Calculations on tetragonal Sc₂TaCo₅B₂ in P4/mbm with r²SCAN yield a Fermi-level DOS including spin-orbit effects of 0.31 per eV per atom and a cohesive energy Ec including the spin-orbit interaction of 5.53 eV atom⁻¹.